Computed values

compound, space group, case, theory, result
Ca₃Ga₈, Immm, +2% biaxial strain in the (001) plane, r²SCAN, maximum first-shell Ca–neighbour separation r_max 3.401 Å; ε⊥ (normal to the (001) plane) -0.966 %
CaMgAsI, Pmm2, +2% biaxial strain in the (001) plane, PBEsol, maximum first-shell Ca–neighbour separation r_max 3.131 Å; ε⊥ (normal to the (001) plane) -2.912 %
CaGa₄O₇, C2/c, +2% biaxial strain in the (001) plane, PBE, maximum first-shell Ca–neighbour separation r_max 2.474 Å; ε⊥ (normal to the (001) plane) -1.626 %
CaMgHfGe₂, Cmmm, -1% biaxial strain in the (001) plane, PBEsol, maximum first-shell Ca–neighbour separation r_max 3.250 Å; ε⊥ (normal to the (001) plane) 0.731 %
PbCl2-type calcium difluoride, -, -1% uniaxial strain along [010], r²SCAN, maximum first-shell Ca–neighbour separation r_max 2.431 Å; mean lateral strain ε_lat 0.255 %
CaHBO3, P21/c, +2% biaxial strain in the (001) plane, PBE, maximum first-shell Ca–neighbour separation r_max 2.457 Å; ε⊥ (normal to the (001) plane) -2.370 %